Simulation summary

## HgNa2SiTe4 (C2, no. 5)
r²SCAN+rVV10 results
volume per atom: 32 Å³/atom

## ordered AgI0.8Cl0.2 (R3m, no. 160)
HSE06 hybrid DFT results
computed E_gap: 2.2 eV

## Ga2La5Ru3 (I213, no. 199)
r2SCAN meta-GGA results
volume per atom: 24 Å³/atom

## AlN3SiSr (P21, no. 4)
r²SCAN+rVV10 results
D_calc: 4.21 g/cc
energy relative to competing phases: 1 meV atom⁻¹
atomisation energy per atom: 5.68 eV atom⁻¹
observed: AlN3SiSr (orthorhombic, Cmc21): density 4.145 g/cm³ (calculated from X-ray cell)

## 4H-BaRhO3 (P63/mmc)
r2SCAN meta-GGA results
maximum magnetic moment on an individual atom: 0.53 μB
net magnetization: 0.17 T
magnitude of the spin polarization at the Fermi level: 98 %
energy advantage of parallel spin alignment over the best alternative arrangement: 16 meV per magnetic atom

## Cs2Bi2O5 (P1)
HSE06 hybrid DFT results
computed E_gap: 3.2 eV

## TaTe5 (021) surface (Cmcm, no. 63)
r2SCAN meta-GGA results
surface energy per unit area: 0.1 J m-2

## Al5Fe6Mn (Cmmm, no. 65)
r2SCAN meta-GGA results
compression modulus: 96 GPa